When the initial uptake of tricarbonyl(2,3-dimethylbutadiene)ruthenium after the inhibitor acetic acid (100 Pa; a full layer wherever it stays) on uncovered Ru(0001) compared with a SiOCH surrogate, methylated amorphous SiO2 carrying 2.8 Si-bound CH3 and 1.4 OH per nm² (precursor pressure at the surface 10 Pa) is calculated with transition-state theory on optB88-vdW//r2SCAN+rVV10 (no better than guessing on published processes) (remark: r2SCAN+rVV10 missed its lab check on sticking probabilities; first steps on ideal surfaces, not a film's selectivity; one patch of a glass that a learned potential made; the slab may have a lower form; this approach missed its lab check on selectivity; uptake on Ru(0001) is rough; uptake on SiOCH may be too high), the log10 of the uptake rate on Ru(0001) over that on SiOCH (150 °C) is -12.4, the log10 of the uptake rate on Ru(0001) over that on SiOCH (250 °C) is -10.2 and the log10 of the uptake rate on Ru(0001) over that on SiOCH (350 °C) is -8.8.